HfO2 (space group Pca21), vacancy of Hf, charge -1, spin 1/2, about C1 symmetry, nucleus: Hf with 7 O at 2.08 to 2.29 Å, 2.97 Å from the atom with the most spin / HSE06 (remark: the state is in doubt; the electron may be partly the host's own; the isotropic part lacks core polarization) / ¹⁷⁷Hf principal hyperfine coupling constant (smallest in magnitude): 22.3 MHz / intermediate-magnitude principal value of the ¹⁷⁷Hf hyperfine tensor: 22.6 MHz / ¹⁷⁷Hf HFC principal value A_ii (greatest in magnitude): 33.9 MHz